Simulation summary

According to ωB97M-V without VV10//ωB97X-D3(BJ), gaseous Sc(NH2)(OiPr)2 (name: amidodiisopropoxoscandium) has a net dipole moment of 0.83 D.

According to r2SCAN meta-GGA, V segregated at the Σ5 (310)[001] symmetric tilt grain boundary in fcc Cu (Cu substitutional site, 2.1 Å off the boundary plane, 1 solute/0.81 nm²) (remark: this method missed its lab check) has a segregation energy from substitutional solution in bulk copper (negative when the solute is bound) of -0.11 eV.

At the HSE06 ΔSCF on r2SCAN+rVV10 geometries level, a surface Ge atom (bonded to 3 Ge, and to Si of the adsorbate; 0.1 Å above the adsorbate-free surface's top heavy atom) beside the adsorbed product of the step Ge-H* + SiMe3(NMe2) → Ge-SiMe3* + HNMe2 on Ge(111) slab with every first-layer Ge singly terminated by H (θ = 0.80 nm⁻²) (remark: its lab check passed, but had no case like this; a 3p hole stands in for the 3d one; the product may have lower forms) shows a Ge 3d5/2 binding energy (referenced to the vacuum level of the adsorbate-free surface, calibrated to one measured line) of 33.73 eV and a Ge 3d5/2 CLS relative to the substrate component of -0.08 eV.

At the RPBE on r2SCAN+rVV10 geometries level, a ferroelectric o-phase (Pca21) ZrO2 (001) layer between two grounded W (110) contacts (8 cation planes thick, bcc W strained to fit the film, abrupt single-domain model, polarization counted from cubic fluorite, with 1/2 O added for each outermost cation at its top interface) (remark: not checked against measurements; such voltages were far off in lab checks, mostly with the wrong sign) shows a built-in voltage V_bi (top minus bottom electron barrier, D = 0) of -0.31 V.

At the LAK with a full core hole on r2SCAN geometries level, an O atom (neighbours Zn at 2.02 Å (which has 5 O), In at 2.12 Å (6 O), In at 2.12 Å (5 O), In at 2.33 Å (6 O)) in amorphous In-Ga-Zn-O (In:Ga:Zn = 10:1:1) (quenched structure 5, no defects, broadening of 1 eV, energy axis shifted so the ZnO peak matches experiment) (remark: such values missed their lab check; a learned potential made the glass) shows an O K-edge onset energy (σ = 0.25 Mb) of 531.58 eV, an O K-edge XAS centroid (528–548 eV) of 538.31 eV, an O K-edge XAS peak position (1st of 3 peaks) of 533.1 eV, an O K-edge absorption peak energy (2nd of 3 peaks) of 538.0 eV and a position of the 3rd of 3 oxygen K-edge X-ray absorption peaks of 544.4 eV.

At the scalar-relativistic LDA level, an isolated neutral Os–Ir atom pair (for the lowest-energy unrestricted determinant found) (remark: unlike r2SCAN's) shows a number of excess majority-spin electrons at a distance of 1.2 Å of 1 and a number of excess majority-spin electrons at a distance of 1.8 Å of 1.

At the ωB97M-V//ωB97X-D3(BJ) level, the gas-phase dissociation TeMe(NHtBu) → Te(NHtBu) + CH3 (remark: not checked against measurements) shows a ΔE_diss(0 K) of 2.14 eV.

According to RPBE ΔSCF on r2SCAN+rVV10 geometries, a C atom (bonded to 3 H and N; one of 2 alike) of intact adsorbed SiH3(NMe2) on Ru(0001), with a full layer of H in fcc hollows (coverage 0.99 per nm²) (remark: its lab check passed, but had no case like this) has a C 1s core-level binding energy relative to E_F (calibrated against one experimental peak) of 285.63 eV.

At the rev-vdW-DF2 + harmonic transition-state theory level, H diffusion into the Mo(110) surface (6 H per cell (10.7 nm⁻²), the most weakly adsorbed one diffusing from its most stable surface site to the most stable site within 2.15 Å depth while the others stay on the surface, no tunneling) (remark: not checked against measurements; rough, as the saddle is mainly a motion of other atoms; the saddle leads to a state with another adatom moved) shows a rate constant at 200 °C expressed as log₁₀(k/s⁻¹) of 1.0, a rate constant at 300 °C expressed as log₁₀(k/s⁻¹) of 3.1 and a rate constant at 400 °C expressed as log₁₀(k/s⁻¹) of 4.6.

According to LAK on r2SCAN geometries, an O atom (bonded to 2 In, 1 Ga and 1 Zn; 3.09 Å from the defect) at an O vacancy (charge +2; the missing O was bonded to 3 In and 1 Ga; nearest metals In at 2.4 Å, In at 2.5 Å, Ga at 2.6 Å, In at 2.8 Å and Zn at 3.4 Å) in amorphous In-Ga-Zn-O (In:Ga:Zn = 5:1:6) (remark: such values missed their lab check; a learned potential made the glass; the sign means little, as η is near 1) has a NQCC C_Q for ¹⁷O of 3.13 MHz.

At the HSE06 ΔSCF on r2SCAN+rVV10 geometries level, a surface O atom (bonded to H and Si, and to Ta of the adsorbate; donating an H bond to O; 0.1 Å above the adsorbate-free surface's top heavy atom) beside intact adsorbed TaI5 on α-cristobalite SiO2(101) slab with single (Q3) silanols at a coverage of 4.9 nm⁻² (θ = 0.61 nm⁻²) (remark: its lab check passed, but had no case like this) shows an O 1s binding energy (referenced to the vacuum level of the adsorbate-free surface, calibrated to one measured line) of 539.21 eV and an O 1s CLS relative to the substrate component of 1.26 eV.

According to HSE06 hybrid DFT, Na at the Mg position complexed with Li at the Mg position (Na_Mg–Li_Mg) in MgO (lowest-energy configuration for each charge state) (remark: the supercell may bias an open shell's anisotropy; not checked against measurements) has a ΔE_f (q = 0) at a hydrostatic volume change ΔV/V_0 = -1.5% of 97 meV, a ΔE_f (q = 0) at a hydrostatic volume change ΔV/V_0 = +1.5% of -102 meV, an E_f(ε) − E_f(0) for charge state q = 0, biaxial strain ε = -2% in the (001) plane, most favorable orientation of 160 meV, an E_f(ε) − E_f(0) for charge state q = 0, biaxial strain ε = +2% in the (001) plane, most favorable orientation of -202 meV, a strain-induced shift in formation energy for the lowest-energy defect orientation, uniaxial stress along [110], -1% strain, q = 0 of -1 meV and a strain-induced shift in formation energy for the lowest-energy defect orientation, uniaxial stress along [110], +1% strain, q = 0 of -93 meV.